Simulation summary

adsorbate-free Cu (111) facet, surface Cu atom (bonded to 9 Cu, and to C and Al of the adsorbate; 0.2 Å above the adsorbate-free surface's top heavy atom) beside intact adsorbed AlMe3, θ = 1.14 nm⁻² by PBEsol ΔSCF on r2SCAN+rVV10 geometries (remark: its lab check passed, but had no case like this) => Cu 2p3/2 core-level binding energy (CLBE, Fermi-level reference, aligned to one measured peak) 932.80 eV, Cu 2p3/2 binding energy shift relative to the substrate peak -0.01 eV